DFT results

According to LC-ωPBE-D3(BJ)/SMD//B3LYP-D4, H3PO4-promoted Si–N hydrolysis of the silicon nitride model cluster Si(NHSiH3)2F-NHSiH3 in water (3 additional explicit water molecules, 1 M etchant, associative mechanism) (remark: this method missed its lab check; the vibrations don't confirm a saddle) has a G_rel of the 1st TS (forming Si–O bond, 25 °C, zero at separated reactants) of 40.7 kJ/mol.
At the LC-ωPBE-D3(BJ)/SMD//B3LYP-D4 level, the aqueous cleavage of the Si-O bond of SiH-O at a corner of the cage Si4O6, whose other corners bear H (a cluster model of hydrogen silsesquioxane) by H3PO4 (3 additional explicit water molecules, 1 M etchant, associative mechanism) (remark: this method missed its lab check; in ωB97M-V/SMD it lies below a neighboring minimum, so is no barrier from that side) shows a G_rel of the 1st TS (forming Si–O bond, 25 °C, zero at separated reactants) of 33.1 kJ/mol.
At the ωB97M-V/C-PCM//B3LYP-D4 level, Si-O scission by HF with H3O⁺ (aqueous, HSQ cluster model SiH3-OSiH3) (1 M pre-complexed etchant, +3 explicit H2O, associative route) (remark: this method missed its lab check; in ωB97M-V/SMD it lies below a neighboring minimum, so is no barrier from that side) shows a free energy of TS1 with respect to the isolated reactants at 25 °C (Si–F formation with 2 H transfers) of 63.4 kJ/mol and a relative free energy of the second transition structure (H transfer) at 25 °C, with the sum of the isolated reactants set to zero of 58.8 kJ/mol.
At the ωB97M-V/C-PCM//B3LYP-D4 level, aqueous-phase scission of the aluminum–oxygen bond in Al(OH)2(H2O)-OAl(OH)2(H2O) (a molecular model for Al2O3) by H2SO4 (3 extra explicit H2O, [preassociated etchant] = 1 M, via initial coordination of the entering group to the metal) (remark: this method missed its lab check; in ωB97M-V/SMD it lies below a neighboring minimum, so is no barrier from that side; includes the metal's uptake of water; the metal may hold too few waters; forms with a further bridge, which can be much lower, were left out) shows a G_rel of the 1st TS (forming Al–O bond, 25 °C, zero at separated reactants) of -40.2 kJ/mol.
At the DLPNO-CCSD(T)/CBS//B3LYP-D4 plus ωB97M-V/SMD solvation level, the oxidative attack of HO2⁻ on the Si–Si bond of the Si(OH)3–SiH2OH cluster model of Si in water (stepwise oxidation mechanism, 3 additional explicit waters, etchant concentration 1 mol/L) (remark: this method missed its lab check; no saddle was found, so a constrained structure stands in for it) shows a G_rel of the 1st TS (forming Si–O bond, 25 °C, zero at separated reactants) of 15.9 kJ/mol.
At the PBE0-D3(BJ)/SMD//B3LYP-D4 level, the aqueous cleavage of the Ge-O bond of GeF3-OGe(OH)3 (a cluster model of GeO2) by H3PO4 (3 further explicit waters, etchant at 1 mol/L, associative path) (remark: this method missed its lab check; no saddle was found, so a constrained structure stands in for it; in ωB97M-V/SMD it lies below a neighboring minimum, so is no barrier from that side) shows a ΔG at 25 °C from the separated reactants to the first transition state (Ge–O bond formation with hydrogen transfer) of 10.5 kJ/mol.
At the PBE0-D3(BJ)/SMD//B3LYP-D4 level, the aqueous cleavage of the Ge-H bond of Ge(GeH3)2F-H (a cluster model of germanium) by F⁻ (3 further explicit waters, etchant at 1 mol/L, associative path) (remark: this method missed its lab check; no saddle was found, so a constrained structure stands in for it; in ωB97M-V/SMD it lies below a neighboring minimum, so is no barrier from that side) shows a G_rel of the 1st TS (forming Ge–F bond, 25 °C, zero at separated reactants) of 32.8 kJ/mol.
At the LC-ωPBE-D3(BJ)/SMD//B3LYP-D4 level, Ge-Si bond oxidation in SiGe (modeled as a GeHF2-SiH3 cluster) by peracetic acid (PAA) in aqueous solution (stepwise oxidation mechanism, 3 additional explicit waters, etchant concentration 1 mol/L) (remark: this method missed its lab check; in ωB97M-V/SMD it lies below a neighboring minimum, so is no barrier from that side) shows a ΔG at 25 °C from the separated reactants to the first transition state (Si–O bond formation with hydrogen transfer) of 71.5 kJ/mol.
At the ωB97M-V/SMD//B3LYP-D4 level, the aqueous cleavage of the Si-F bond of Si(OSiH3)3-F (a cluster model of fluorinated SiO2) by H3PO4 (3 additional explicit water molecules, 1 M etchant, associative mechanism) (remark: this method missed its lab check; in ωB97M-V/SMD it lies below a neighboring minimum, so is no barrier from that side) shows a G_rel of the 1st TS (forming Si–O bond, 25 °C, zero at separated reactants) of 48.0 kJ/mol.
According to ωB97M-V/C-PCM//B3LYP-D4, the oxidation of the Si-Si bond in the silicon cluster model Si(SiH3)2(OH)-SiH3 by H2O2 in aqueous solution (stepwise oxidation mechanism, 3 additional explicit waters, etchant concentration 1 mol/L) (remark: this method missed its lab check; in ωB97M-V/SMD it lies below a neighboring minimum, so is no barrier from that side) has a ΔG at 25 °C from the separated reactants to the first transition state (Si–O bond formation with hydrogen transfer) of 81.4 kJ/mol.
At the ωB97M-V/SMD//B3LYP-D4 level, the aqueous-phase silicon–germanium bond oxidation of Si(OSiH3)3-GeH3 (a model cluster for SiGe covered by its native oxide) with H2O2 as the oxidant (stepwise oxidation mechanism, 3 additional explicit waters, etchant concentration 1 mol/L) (remark: this method missed its lab check; in ωB97M-V/SMD it lies below a neighboring minimum, so is no barrier from that side) shows a free energy of TS1 with respect to the isolated reactants at 25 °C (Si–O formation with 4 H transfers) of 99.4 kJ/mol.
According to r2SCAN-D4/SMD//B3LYP-D4, Si(OH)3–OSi(OH)3 + H2O (aqueous Si–O cleavage, SiO2 cluster model) (in neat water with 2 additional explicit waters, associative route) (remark: this method missed its lab check; in ωB97M-V/SMD it lies below a neighboring minimum, so is no barrier from that side) has a G_rel of the 1st TS (forming Si–O bond, 25 °C, zero at separated reactants) of 50.3 kJ/mol and a relative free energy of the second transition structure (H transfer) at 25 °C, with the sum of the isolated reactants set to zero of 67.7 kJ/mol.
According to r2SCAN-D4/SMD//B3LYP-D4, the aqueous cleavage of the Si-O bond of Si(OH)2-O in the ring Si(OH)2O(SiH2O)2 (a cluster model of strained SiO2) by acid hydrolysis with H3O⁺ (3 additional explicit water molecules, 1 M etchant, associative mechanism) (remark: this method missed its lab check; in ωB97M-V/SMD it lies below a neighboring minimum, so is no barrier from that side; probably too high, as the hydronium must stay beside the bond) has a G_rel of the 1st TS (forming Si–O bond, 25 °C, zero at separated reactants) of 69.1 kJ/mol, a relative free energy of the second transition structure (H transfer) at 25 °C, with the sum of the isolated reactants set to zero of 84.9 kJ/mol and a relative Gibbs energy of TS3 (Si-O scission and H transfer, 25 °C, separated reactants = 0) of 86.4 kJ/mol.
According to DLPNO-CCSD(T)/CBS//B3LYP-D4 plus ωB97M-V/SMD solvation, the aqueous cleavage of the Si-O bond of Si(OH)F2-OSiH3 (a cluster model of SiO2) by F⁻ (3 further explicit waters, etchant at 1 mol/L, associative path) (remark: this method missed its lab check; no saddle was found, so a constrained structure stands in for it) has a G_rel of the 1st TS (forming Si–F bond, 25 °C, zero at separated reactants) of 37.9 kJ/mol.
According to LC-ωPBE-D3(BJ)/SMD//B3LYP-D4, Si cluster model Si(SiH3)2F-H undergoing Si-H oxidation by H2O2 in water (stepwise oxidation mechanism, 3 additional explicit waters, etchant concentration 1 mol/L) (remark: this method missed its lab check; in ωB97M-V/SMD it lies below a neighboring minimum, so is no barrier from that side) has a ΔG at 25 °C from the separated reactants to the first transition state (Si–O bond formation with hydrogen transfer) of 33.3 kJ/mol.
According to ωB97M-V/SMD//B3LYP-D4, the aqueous oxidation of the Ge-Ge bond of Ge(OH)3-GeH3 (a cluster model of germanium) by H2O2 (3 further explicit waters, etchant at 1 mol/L, multistep oxidation) (remark: this method missed its lab check; in ωB97M-V/SMD it lies below a neighboring minimum, so is no barrier from that side) has a free energy of TS1 with respect to the isolated reactants at 25 °C (Ge–O formation with 2 H transfers) of 78.2 kJ/mol.
At the r2SCAN-D4/SMD//B3LYP-D4 level, the aqueous cleavage of the Ge-O bond of GeH(GeH3)2-OH (a cluster model of germanium) by HF with H3O⁺ (1 M pre-complexed etchant, +3 explicit H2O, associative route) (remark: this method missed its lab check; a structure keeps a stray imaginary mode) shows a ΔG at 25 °C from the separated reactants to the first transition state (Ge–F bond formation with hydrogen transfer) of 18.2 kJ/mol.
According to r2SCAN-D4/SMD//B3LYP-D4, the aqueous oxidation of the Si-Si bond of Si(OH)-Si across the dimer of a nine-atom cage cut from Si(100) and capped with H (a cluster model of silicon) by H2O2 (stepwise oxidation mechanism, 3 additional explicit waters, etchant concentration 1 mol/L) (remark: this method missed its lab check; in ωB97M-V/SMD it lies below a neighboring minimum, so is no barrier from that side) has a ΔG at 25 °C from the separated reactants to the first transition state (Si–O bond formation with hydrogen transfer) of 58.8 kJ/mol.
According to ωB97M-V/C-PCM//B3LYP-D4, the aqueous cleavage of the B-O bond of B(OH)2-OSi(OH)3 (a cluster model of borosilicate glass) by H2O2 (keeping its O-O bond) (3 additional explicit water molecules, 1 M etchant, associative mechanism) (remark: this method missed its lab check; in ωB97M-V/SMD it lies below a neighboring minimum, so is no barrier from that side) has a ΔG at 25 °C from the separated reactants to the first transition state (B–O bond formation with hydrogen transfer) of 50.0 kJ/mol.
At the ωB97M-V/SMD//B3LYP-D4 level, the aqueous oxidation of the Si-Si bond of SiH(OH)-SiH2 in the ring SiH(OH)(SiH2)3 (a cluster model of amorphous silicon) by peracetic acid (stepwise oxidation mechanism, 3 additional explicit waters, etchant concentration 1 mol/L) (remark: this method missed its lab check; in ωB97M-V/SMD it lies below a neighboring minimum, so is no barrier from that side) shows a ΔG at 25 °C from the separated reactants to the first transition state (Si–O bond formation with hydrogen transfer) of 60.0 kJ/mol.
At the LC-ωPBE-D3(BJ)/SMD//B3LYP-D4 level, the Si-O bond-breaking reaction in wet etching of borosilicate glass (modeled as a SiF3-OB(OH)2 cluster) by aqueous HF2⁻ (3 additional explicit water molecules, 1 M etchant, associative mechanism) (remark: this method missed its lab check; no saddle was found, so a constrained structure stands in for it) shows a G_rel of the 1st TS (forming Si–F bond, 25 °C, zero at separated reactants) of 22.2 kJ/mol.
According to r2SCAN-D4/SMD//B3LYP-D4, the aqueous cleavage of the Si-H bond of Si(SiH3)2(OH)-H (a cluster model of silicon) by water (3 further explicit waters, in pure water, associative path) (remark: this method missed its lab check; in ωB97M-V/SMD it lies below a neighboring minimum, so is no barrier from that side) has a free energy of TS1 with respect to the isolated reactants at 25 °C (Si–O formation with 2 H transfers) of 74.4 kJ/mol.
According to LC-ωPBE-D3(BJ)/SMD//B3LYP-D4, the aqueous cleavage of the Ge-Ge bond of GeH3-GeH3 (a cluster model of germanium) by water (adduct-free direct route in pure H₂O, 3 explicit waters in addition to the reactants) (remark: this method missed its lab check; no saddle was found, so a constrained structure stands in for it) has a Gibbs free energy of the first transition state (Ge-O bond formation and Ge-Ge bond cleavage) relative to the separated reactants at 25 °C of 182.2 kJ/mol.
According to ωB97M-V/SMD//B3LYP-D4, the aqueous cleavage of the Sb-O bond of Sb(OH)2-OSb(OH)2 (a cluster model of the native oxide of a III-V compound of Sb) by HF (3 additional explicit water molecules, 1 M etchant, associative mechanism) (remark: this method missed its lab check; in ωB97M-V/SMD it lies below a neighboring minimum, so is no barrier from that side) has a free energy of TS1 with respect to the isolated reactants at 25 °C (Sb–F formation with 2 H transfers) of 28.2 kJ/mol.